Ru3W2Ta4 in P-3m1, No. 164 was studied in PBEsol+DMFT, where its long-time d-shell moment in the paramagnet (maximum over sites) equals 0.183 μB, its instantaneous d-shell moment (maximum over sites) equals 1.553 μB and its m*/m_band equals 1.101.

Sn2Co2LaB in P4/mmm, No. 123 was studied in PBEsol+DMFT, where its long-time d-shell moment in the paramagnet (maximum over sites) equals 0.384 μB, its instantaneous d-shell moment (maximum over sites) equals 1.418 μB and its m*/m_band equals 1.490.

Within PBEsol+DMFT, HfFeCoGa in F-43m is found to have a long-time d-shell moment in the paramagnet (maximum over sites) of 0.149 μB, an instantaneous d-shell moment (maximum over sites) of 1.657 μB and a m*/m_band of 1.461.

FePt4 in I4/m was studied in PBEsol+DMFT, where its long-time d-shell moment in the paramagnet (maximum over sites) equals 2.813 μB and its instantaneous d-shell moment (maximum over sites) equals 2.974 μB.